{"formula": "α-cristobalite SiO2(101) with 4.9 single silanols per nm²", "case": "O atom (in C6H20Hf2N3O3; bonded to H and 2 Hf) of the adsorbed product of the step Hf-O-H* + Hf(NMe2)4 → Hf-O-Hf(NMe2)3* + HNMe2 (earlier: HfCl4 binds at O-H and loses Cl as HCl, then H2O replaces the grafted group's Cl with OH, releasing HCl (three times)), coverage 0.61 per nm²", "xc": "HSE06 ΔSCF on r²SCAN+rVV10 geometries", "remark": "not checked against measurements; the product may have lower forms", "O 1s BE shift from O with 2 bonded H neighbors in H2O vapor [eV]": -2.14}
{"formula": "a-InGaZnO4 (cooling rate 270 K/ps)", "case": "Ga atom (bonded to 4 O; 3.23 Å from the defect) at interstitial H (charge -1; as H on metal; nearest metals Zn at 1.6 Å, In at 1.9 Å, Zn at 2.9 Å, In at 3.1 Å and Ga at 3.2 Å)", "xc": "r2SCAN", "remark": "not checked against measurements; a learned potential made the glass; usually not the lowest form at this charge; without the cell's charged background, about 0.2 eV higher per unit of positive charge; with the core hole its sign may differ", "initial-state chemical shift of the Ga 1s binding energy from its mean in the defect-free film [eV]": -0.18, "initial-state contribution to the Ga 1s binding energy shift, referenced to the same atom with no defect present [eV]": 0.00}
{"formula": "gas-phase reaction WCl4 + NH3 → WCl3(NH2) + HCl", "xc": "transition-state theory on CCSD(T)//PBE0-D3(BJ)", "remark": "not checked against measurements; the barrier from the reactants' complex may be much higher", "log10 of the pseudo-first-order rate constant in s⁻¹ at 100 Pa of co-reactant and 200 °C": -2.0, "log10 of the pseudo-first-order rate constant in s⁻¹ at 100 Pa of co-reactant and 300 °C": -1.0, "log10 of the pseudo-first-order rate constant in s⁻¹ at 100 Pa of co-reactant and 400 °C": -0.3}
{"formula": "O3/Ru(10-15) adsorption system", "xc": "optB88-vdW//rev-vdW-DF2", "remark": "the same calculation in rev-vdW-DF2 missed its lab check on binding energies; some starts fell apart, so it may be short-lived", "ΔG_ads (harmonic approximation, 200 °C, 10 Pa) [eV]": -2.91, "ΔG_ads (harmonic approximation, 300 °C, 10 Pa) [eV]": -2.68, "ΔG_ads (harmonic approximation, 400 °C, 10 Pa) [eV]": -2.45}
{"formula": "amorphous HfO2 surface with an OH density of 6.7 nm⁻²", "case": "reaction [C5H9O2]* + HfCp(NMe2)3 → NMe2* + [C5H9O2]Hf(C5H5)(NMe2)2* (HfCp(NMe2)3 = (cyclopentadienyl)tris(dimethylamido)hafnium) at a full inhibitor layer of pivalic acid (bound by tBuCOOH + OH* → C5H9O2* + H2O; 3.3 per nm²), surface cell area 1.19 nm², p = 10 Pa", "xc": "transition-state theory on HSE06-D3(BJ)//r²SCAN+rVV10", "remark": "not checked against measurements; from a constrained structure, not a true saddle; one patch of a glass that a learned potential made; the final products' energy is unknown; with estimated vibrations", "log10 of the net rate per site in s⁻¹ at 150 °C, ignoring competing reactions": -34.7, "log10 of the net rate per site in s⁻¹ at 250 °C, ignoring competing reactions": -29.5, "log10 of the net rate per site in s⁻¹ at 350 °C, ignoring competing reactions": -25.9}
{"formula": "β-Si3N4(0001) surface with 6.0 NH2/nm² and 6.0 NH/nm²", "case": "reaction N-H* + SiHCl3 → N-SiHCl2* + HCl (first ligand exchange), 1.50 nm² surface cell", "xc": "RPBE//r²SCAN+rVV10", "remark": "r2SCAN+rVV10 missed its lab check on barriers; a lower path may exist", "transition state energy with respect to the isolated reactants [eV]": 0.75, "backward barrier from the adsorbed products [eV]": 0.31}
{"formula": "reaction RhO(Cp)* → Rh(Cp)* + O* on Rh(111)", "xc": "rev-vdW-DF2", "remark": "this method missed its lab check", "activation barrier relative to the adsorbed reactant [eV]": 0.14}
{"formula": "neutral Si–N hydrolysis of Si(NH2)(OH)2-NH2 (Si3N4 cluster model) in water", "case": "alternative associative route rather than the lowest found, in neat water with 3 additional explicit waters", "xc": "ωB97M-V/C-PCM//B3LYP-D4", "remark": "this method missed its lab check; ωB97M-V's Si-N barriers are far below those from measured etch rates", "ΔG‡ at 25 °C (maximum rise in G from the reactants or any prior minimum) [kJ mol⁻¹]": 70.1}
{"formula": "H-passivated Si(001)-(2×1)", "case": "reaction SiHCl(g) + H* → SiH2Cl* (insertion in a surface bond) at a surface Si atom, 2.36 nm² surface cell", "xc": "transition-state theory on ωB97M-V//r²SCAN+rVV10 with a CCSD(T) cluster correction", "remark": "not checked against measurements", "log10(k/s⁻¹) from the adsorbed state at 800 °C": 11.7, "log10(k/s⁻¹) from the adsorbed state at 1000 °C": 11.8}
{"formula": "pristine tungsten (110) substrate", "case": "surface W atom (bonded to H and 10 W, and to C of the adsorbate; level with the adsorbate-free surface's top heavy atom) beside reacted GaEt3 (split into C4H10Ga (on W) and C2H5 (on W)), surface coverage 0.88 nm⁻²", "xc": "r²SCAN ΔSCF on r²SCAN+rVV10 geometries", "remark": "its lab check passed, but had no case like this; other products may be lower", "W 4f7/2 BE (vs. EF, one-point calibration to experiment) [eV]": 31.27, "W 4f7/2 binding energy shift relative to the substrate peak [eV]": -0.12, "W 4f7/2 BE shift from the substrate line (initial-state part only) [eV]": 0.03, "final-state (screening) contribution to the W 4f7/2 binding energy shift from the substrate line [eV]": -0.15}
{"formula": "free-standing 2H-MoS2 ML with Zr at one Mo site and an H atom adsorbed beside it", "xc": "dielectric-dependent range-separated hybrid r²SCAN", "remark": "the same atoms are lower as another defect; such values missed their lab check", "(0/1+) charge transition level above the VBM [eV]": 0.24, "(0/1+) charge transition level below the CBM [eV]": 2.52, "Fermi-level position of the +1/0 charge-state transition, with the vacuum level as zero [eV]": -6.42, "(1-/0) charge transition level above the VBM [eV]": 1.16, "(1-/0) charge transition level below the CBM [eV]": 1.59, "Fermi-level position of the 0/-1 charge-state transition, with the vacuum level as zero [eV]": -5.49}
{"formula": "Y on Hf's site in a stack of monoclinic HfO2(001) between Ti3AlC(001) electrodes", "case": "2.9 Å from the electrode's outer plane at interface 1, at a site bonded to 6 O, 7.5×10¹³ per cm²", "xc": "LAK", "remark": "one site in one model; only its sign was checked against measurements", "Δφbn (positive if EWF rises) [eV]": 0.16}
{"formula": "reaction Mo(PhEt)2(g) + 32 N2O(g) → Mo(s) + 16 CO2(g) + 10 H2(g) + 32 N2(g)", "case": "PhEt: ethylbenzene", "xc": "optB88-vdW//rev-vdW-DF2", "remark": "this method missed its lab check, putting depositions too far uphill", "reaction energy (electronic) [eV]": -74.23, "ΔG at 200 °C with each gas at 1 bar [eV]": -94.24, "ΔG at 300 °C with each gas at 1 bar [eV]": -97.75, "ΔG at 400 °C with each gas at 1 bar [eV]": -101.33}
{"formula": "lone tantalum atom on a free-standing one-layer 1H-WSe2 membrane with a top-side Se vacancy dimer", "case": "adsorption from the upper side, 79 sheet atoms per supercell", "xc": "r²SCAN+rVV10", "highest occupied eigenvalue aligned to the electrostatic vacuum potential on the atom's side [eV]": -4.51, "LUMO energy relative to the vacuum level on the atom's side [eV]": -4.06}
{"formula": "intermediate in the aqueous cleavage of the Zn-O bond of Zn(OH)(H2O)2-OSn(OH)3 (a cluster model of an oxide of In, Ga, Zn or Sn, such as IGZO or ITO) by F⁻", "case": "3 further explicit waters, etchant at 1 mol/L, a path on which the metal first binds the new group; at this point: with the bond whole and a new group other than water on the metal", "xc": "ωB97M-V/SMD//B3LYP-D4", "Wiberg bond order between the central Zn and the leaving O": 0.16, "central Zn atomic charge (IAO) [e]": 1.57, "IAO charge q(O) of the leaving atom [e]": -1.00, "Wiberg bond order of the new Zn–F bond": 0.18}
{"formula": "CHCHCHCHCHCHCC* → CHCHCHCC* + CHCHCH* on Cu(111)", "xc": "RPBE//rev-vdW-DF2", "activation barrier relative to the adsorbed reactant [eV]": 1.29}
{"formula": "orthorhombic La2CuGe6", "sg": "Amm2, #38", "case": "after r2SCAN structural relaxation, unit cell with b < a < c", "xc": "r²SCAN+SOC", "average Fermi velocity [×10⁵ m/s]": 6.94}
{"formula": "transition state 2 of the aqueous-phase GeF3-SnH3 + HF reaction (Ge–Sn scission, cluster model of GeSn)", "case": "3 further explicit waters, etchant at 1 mol/L, associative path; at this point: Ge-F forms and H transfer", "xc": "ωB97M-V/SMD//B3LYP-D4", "Wiberg bond order between the central Ge and the leaving Sn": 0.87, "central Ge atomic charge (IAO) [e]": 1.38, "IAO charge q(Sn) of the leaving atom [e]": 0.53, "Wiberg bond index of the forming Ge–F bond": 0.26}
{"formula": "hydroxylated monoclinic ZrO2(-111), with 4.5 bridging OH per nm²", "case": "reaction O-H* + MoO2Cl2 → O-MoO2Cl* + HCl at a full inhibitor layer of butanal (bound by butanal + H* → C4H9O*; 3.0 per nm²), 1.33 nm² cell, gas at 10 Pa", "xc": "transition-state theory on ωB97M-V//r²SCAN+rVV10", "remark": "not checked against measurements; a lower path may exist; from a constrained structure, not a true saddle; other bonds change too; the top may be a constrained point on the way into the layer; with estimated vibrations", "log10 of the net rate per site in s⁻¹ at 250 °C, ignoring competing reactions": 1.7, "log10 of the net rate per site in s⁻¹ at 400 °C, ignoring competing reactions": 1.0, "log10 of the net rate per site in s⁻¹ at 550 °C, ignoring competing reactions": 0.6}
{"formula": "surface-bound C2H2 on aluminum-terminated Al3Ta(110)", "xc": "optB88-vdW//rev-vdW-DF2", "remark": "the same calculation in rev-vdW-DF2 missed its lab check", "adsorption energy E_ads (negative = bound) [eV]": -1.75, "formation energy relative to CH4(g) and H2(g) [eV]": 2.68}
{"formula": "third transition state in the aqueous cleavage of the Ge-Ge bond of Ge(GeH3)(OH)2-GeH3 (a cluster model of germanium) by water (helped by F⁻)", "case": "3 further explicit waters, etchant at 1 mol/L, direct path with no adduct; at this point: H transfer", "xc": "ωB97M-V/SMD//B3LYP-D4", "central Ge atomic charge (IAO) [e]": 1.32, "IAO charge q(Ge) of the leaving atom [e]": -0.20}
{"formula": "reaction HN(CH3)2* → N(CH3)2* + H* on Si-terminated ZrSi2(021) (axes c < a < b)", "xc": "r²SCAN+rVV10//rev-vdW-DF2", "remark": "not checked against measurements", "reaction energy at infinite separation of the adsorbed species [eV]": -0.95}
{"formula": "amorphous In-Zn oxide (In:Zn = 1:1)", "case": "O atom (neighbours Zn at 1.87 Å (which has 4 O), In at 2.08 Å (6 O), In at 2.20 Å (6 O); 2.63 Å from the defect) at an O vacancy (charge +1; the missing O was bonded to 1 In and 3 Zn; nearest metals In at 1.8 Å, Zn at 1.9 Å, Zn at 2.2 Å, Zn at 2.6 Å and Zn at 3.3 Å)", "xc": "r2SCAN", "remark": "not checked against measurements; a learned potential made the glass; it may ionize in a larger cell; this form is never the stable one in HSE06", "¹⁷O isotropic hyperfine coupling constant [MHz]": -47.6, "principal ¹⁷O HFCC (smallest in magnitude) [MHz]": -37.0, "¹⁷O hyperfine principal value (intermediate in magnitude) [MHz]": -37.1, "¹⁷O HFC tensor principal value of greatest magnitude [MHz]": -68.6}
{"formula": "reaction 5/2 [Al(N(CH3)2)3]2(g) + TaCl5(g) → Ta(s) + 5 Al(N(CH3)2)2Cl(g) + 5 CH3NCH2(g) + 5/2 H2(g)", "xc": "RPBE//rev-vdW-DF2", "remark": "this method missed its lab check, putting depositions too far uphill", "reaction energy (electronic) [eV]": 6.16, "ΔG at 200 °C with each gas at 1 bar [eV]": -2.31, "ΔG at 300 °C with each gas at 1 bar [eV]": -3.86, "ΔG at 400 °C with each gas at 1 bar [eV]": -5.40}
{"formula": "gas-phase reaction Al(C2H5)2(acac) → AlH(C2H5)(acac) + C2H4", "case": "acac: acetylacetonate", "xc": "ωB97M-V//PBE0-D3(BJ)", "remark": "not checked against measurements", "ΔH_298K of reaction [kJ mol⁻¹]": 122.9}
{"formula": "removal of OH from gaseous SnCl2(OH) to leave SnCl2", "xc": "B2GP-PLYP-D3(BJ)//ωB97X-D3(BJ)", "remark": "not checked against measurements", "ΔE_diss(0 K) [eV]": 1.76}
{"formula": "gaseous YH(NHMe)2", "case": "name: hydridobis(methylamido)yttrium", "xc": "ωB97M-V//ωB97X-D3(BJ)", "positive-ion energy change on relaxing from the neutral's geometry [eV]": -0.65}
{"formula": "the reaction AlFI2* → AlFI* + I* on Al/Co-terminated CoAl(110)", "xc": "rev-vdW-DF2", "remark": "this method puts whole depositions too far uphill; an adsorbate has partly split; a bond is so stretched that an adsorbate may be little more than its pieces", "reaction energy at infinite separation of the adsorbed species [eV]": -0.43}
{"formula": "Si-rich a-SiN:H with 13 at.% H (Si52N56H16 model)", "case": "reaction Si-H + H2O → Si-OH + H2 of one molecule with one Si-H bond, site-averaged over 3 representative bonds", "xc": "r²SCAN on r²SCAN+rVV10 geometries", "remark": "barely checked against measurements; the glass is a bond-switching model; probably about 0.2 eV too low, to judge by coupled cluster on molecules", "transition state energy ETS (referenced to the free gas and pristine glass) [eV]": 1.58, "Ea (from the molecule's lowest state next to the bond) [eV]": 1.84}
{"formula": "gas-phase dissociative ionization e⁻ + AlH3(NMe3) → AlH2(NMe3) + H⁺ + 2 e⁻", "xc": "B2GP-PLYP-D3(BJ)//ωB97X-D3(BJ)", "remark": "not checked against measurements", "reaction threshold energy from thermochemistry at 0 K [eV]": 17.27}
{"formula": "amorphous Ga-Zn oxide (Ga:Zn = 2:1)", "case": "O atom (bonded to 2 Ga and 1 Zn; 3.10 Å from the defect) at interstitial H (charge +1; as a hydroxyl; nearest metals Ga at 2.4 Å, Zn at 2.5 Å, Ga at 2.7 Å, Ga at 2.8 Å and Zn at 2.8 Å)", "xc": "HSE06 on r²SCAN geometries", "remark": "such values missed their lab check; a learned potential made the glass", "NQCC C_Q for ¹⁷O [MHz]": 5.59}
{"formula": "gaseous IrCp2⁺", "case": "singlet, cation of: bis(cyclopentadienyl)iridium", "xc": "ωB97X-D3(BJ)", "Hirshfeld charge of the iridium atom [e]": 0.27, "partial charge per Cp ligand (Hirshfeld) [e]": 0.37}